DFT results

1. CoIr2PdGe4 (Pm): r²SCAN a-axis length 5.518 angstrom, unit-cell parameter b 3.495 angstrom, c lattice constant 6.256 angstrom, calculated density 11.57 g/cm³, nearest-neighbor distance averaged over all atoms 2.419 angstrom, conventional unit cell angle β 90.38 degrees
2. Sr₃Zn (P4/mmm): DFT-LDA DOS within ~0.4 eV of E_F 0.834 states/eV per atom